DFT results

rev-vdW-DF2 run on I_Se point defect in suspended monolayer 2H-WSe2 finished: favoured charge state q for E_F in the middle of the gap = 1 e
dielectric-dependent range-separated hybrid r2SCAN run on Nb_W–H_ad defect pair in a free-standing trigonal-prismatic (2H) WS2 monolayer finished: favoured charge state q for E_F in the middle of the gap = 0.00 e, highest thermodynamically stable charge state = 0.00 e, smallest stable q (signed) = -1 e